DFT results

## gas-phase reaction SnH3(tBu) → SnH2 + isobutane
r2SCAN-D4//PBE0-D3(BJ) results
remark: not checked against measurements; the program warned about an electronic state
single-step enthalpy barrier at 298 K: 193.0 kJ/mol

## gas-phase reaction Al(Me-amd)(CH3)2 → Al(CH3)3 + CH3NCNCH3, Me-amd: N,N'-dimethylacetamidinate
r2SCAN+rVV10//PBE0-D3(BJ) results
remark: the same calculation in ωB97M-V missed its lab check on main-group barriers; the saddle lies below the separated products; a bond opens before this saddle, over an unknown barrier
single-step activation enthalpy at 298 K: 233.4 kJ/mol

## the gas-phase reaction Ir(MeCp)(cod) + NH3 → Ir(NH2)(cod) + MeCpH, cod: 1,5-cyclooctadiene
CCSD(T)//ωB97M-V results
remark: not checked against measurements; the saddle lies below the separated products; the barrier from the reactants' complex may be much higher
one-step enthalpic barrier at 298 K, measured from the isolated reactants: 140.7 kJ/mol

## the gas-phase reaction SiMe3(NEt2) + HF → SiMe2F(NEt2) + CH4
CCSD(T)//PBE0-D3(BJ) results
remark: not checked against measurements; the barrier from the reactants' complex may be much higher
one-step enthalpic barrier at 298 K, measured from the isolated reactants: 141.3 kJ/mol

## the gas-phase abstraction MoH2Cp2 + OH → MoHCp2 + H2O
PW6B95-D3(BJ)//ωB97X-D3(BJ) results
remark: the same calculation in ωB97M-V missed its lab check on activation energies
doublet TS enthalpy relative to isolated reactants (T = 298 K): -29.6 kJ/mol

## gas-phase reaction ZnMe(OMe) → ZnHMe + HCHO
r2SCAN-D4//PBE0-D3(BJ) results
remark: not checked against measurements
single-step enthalpy barrier at 298 K: 141.3 kJ/mol

## the gas-phase reaction WBr5 + NH3 → WBr4(NH2) + HBr
PBE0-D3(BJ) results
remark: not checked against measurements; spin-orbit coupling is treated only roughly; the barrier from the reactants' complex may be much higher
one-step enthalpic barrier at 298 K, measured from the isolated reactants: 19.1 kJ/mol
ΔS^‡ of the elementary step at 298 K and 1 bar, vs. separated reactants: -147 J/(mol K)

## the gas-phase reaction Hf(MeCp)2(CH3)2 + HOSiH2OSiH2OH → Hf(OSiH2OSiH2OH)(MeCp)2(CH3) + CH4, second reactant: a molecular model of a pair of neighbouring silanols; surface modeled: silica
PBE0-D3(BJ)//ωB97X-D3(BJ) results
remark: not checked against measurements; a proton relay through the neighboring OH wasn't searched, and can be far lower
enthalpy barrier at 298 K with respect to the free reactants on the singlet potential energy surface: -8.7 kJ/mol

## abstraction Al(C2H5)3(g) + OH(g) → Al(C2H4)(C2H5)2(g) + H2O(g)
PW6B95-D3(BJ)//ωB97X-D3(BJ) results
remark: the same calculation in ωB97M-V missed its lab check on activation energies; the saddle lies below the separated products
doublet TS enthalpy relative to isolated reactants (T = 298 K): -176.0 kJ/mol

## gas-phase reaction GeH3(NEt2) → GeH3(NHEt) + C2H4
ωB97M(2)//PBE0-D3(BJ) results
remark: not checked against measurements
single-step enthalpy barrier at 298 K: 267.9 kJ/mol

## gas-phase reaction BiH2(OH) → BiH + H2O
ωB97M-V//PBE0-D3(BJ) results
remark: not checked against measurements; the products need a change of spin
single-step enthalpy barrier at 298 K: 158.3 kJ/mol
one-step Gibbs energy of the transition state relative to the reactants at 298 K and 1 bar: 158 kJ/mol
one-step Gibbs energy of the transition state relative to the reactants at 500 K and 1 bar: 158 kJ/mol
one-step Gibbs energy of the transition state relative to the reactants at 700 K and 1 bar: 158 kJ/mol

## the gas-phase reaction Al(C2H5)2(CH3) → AlH(C2H5)(CH3) + C2H4
ωB97M(2)//PBE0-D3(BJ) results
remark: the same calculation in ωB97M-V missed its lab check on main-group barriers
single-step activation enthalpy at 298 K: 131.2 kJ/mol

## the gas-phase reaction TaH5 + HF → TaH4F + H2
ωB97M-V//PBE0-D3(BJ) results
remark: not checked against measurements; the reactants first form a complex; the barrier from the reactants' complex may be much higher
one-step enthalpic barrier at 298 K, measured from the isolated reactants: -39.7 kJ/mol
one-step Gibbs free energy barrier at 298 K and 1 bar relative to the separated reactants: 0.0 kJ/mol
one-step Gibbs free energy barrier at 500 K and 1 bar relative to the separated reactants: 28 kJ/mol
one-step Gibbs free energy barrier at 700 K and 1 bar relative to the separated reactants: 56 kJ/mol

## protonolysis reaction WCl6(g) + CH3OH(g) → W(CH3O)Cl5(g) + HCl(g)
r2SCAN-D4//ωB97X-D3(BJ) (ωB97X-V for some structures) results
remark: the same calculation in ωB97M-V missed its lab check on activation energies; part of the path wasn't followed, so the barrier may be higher
enthalpy barrier at 298 K with respect to the free reactants on the singlet potential energy surface: 57.4 kJ/mol

## abstraction SiH3CH3(g) + OH(g) → SiH3CH2(g) + H2O(g)
PW6B95-D3(BJ)//ωB97X-D3(BJ) results
remark: the same calculation in ωB97M-V missed its lab check on activation energies
doublet TS enthalpy relative to isolated reactants (T = 298 K): -4.8 kJ/mol

## formation of RhH2Cl(CO)3 from RhH(CO)3 and HCl by gas-phase oxidative addition
CCSD(T)//ωB97X-D3(BJ) results
remark: the same calculation in ωB97M-V missed its lab check on activation energies; its basis overbinds saddles with such heavy atoms, so the barrier is probably too low
enthalpy barrier at 298 K with respect to the free reactants on the singlet potential energy surface: 43.4 kJ/mol